Computed values

## ZrTa<sub>3</sub>WC<sub>5</sub> [Cm]
MACE-MPA-0 (machine-learned potential) results
K<sub>0</sub>: 367 GPa

## HgSiNSb [P3m1]
PBE results
K<sub>0</sub>: 60 GPa